Computed values

We ran PBE0-D4//rev-vdW-DF2 on gaseous GaC8H18NO in the saturated vapor over solid Ga2(C6H12NO)2(Me)4 (C6H12NO has SMILES CC([O-])=NC(C)(C)C) (molecular crystal, space group P-1, hypothetical packing copied from the Al analogue) (remark: the same calculation in rev-vdW-DF2 missed its lab check on differences between like compounds; melting and decomposition are ignored; this method overstates metal-organics' vapor pressures, on average over tenfold; a free molecule has an imaginary mode) and found that its yi at T_sat(1 Torr) is 1.
We ran ωB97M-V//PBE0-D3(BJ) on the gas-phase reaction CHCCHCO → CHCCH + CO (remark: not checked against measurements) and found that its reaction enthalpy ΔrH at T = 298 K is 224.6 kJ mol⁻¹.